Computed values

A mercury-on-germanium antisite defect in monoclinic HgAg₂GeS₄ (space group Pc) (growth conditions most conducive to defect formation) was studied in r2SCAN with HSE06 band edges, where its formation energy ΔE_f with the Fermi level at the center of the bandgap equals 1.64 eV.

a triclinic RbSbBrF₃(010) slab (space group P1̄) (terminated by F over Sb) was studied in DFT-r2SCAN, where its surface energy equals 0.15 J/m^2.

Interstitial H in MgHg2S3 (space group Imm2) was studied in r2SCAN+rVV10 with HSE06 band edges, where its donor ionization energy (0/+) equals 0.01 eV.

The (011) surface of SnGe3O8 (space group Immm) (ending in 2 O over SnGe, from the bulk band edges) was studied in DFT-r2SCAN, where its ionization potential equals 8.34 eV.

Within PBE0, a carbon-for-silicon substitution neighboring a tin-for-silicon substitution in alpha-quartz SiO₂ is found to have an E_bind ((C_Si–Sn_Si)⁺ formed from C_Si⁺ + Sn_Si⁰, positive if bound) of 0.57 eV and an E_bind ((C_Si–Sn_Si)⁰ formed from C_Si⁰ + Sn_Si⁰, positive if bound) of 0.55 eV.

Within DFT-r2SCAN, a cadmium-for-gallium substitution neighboring a silicon-for-gallium substitution in zinc-blende GaP is found to have an E_bind ((Cd_Ga–Si_Ga)⁰ formed from Cd_Ga⁻ + Si_Ga⁺, positive if bound) of 0.39 eV.

a 3R-WS₂(0001) slab (space group R3m) (terminated by S over W, from the bulk band edges) was studied in r2SCAN+rVV10, where its CBM depth below vacuum equals 4.05 eV.

Within DFT-r2SCAN, the (20-1) surface of Y2CuGa2 (space group C2/m) (ending in Y over YGa) is found to have an Y surface-atom displacement along the outward normal, referenced to the slab center of -0.08 Å.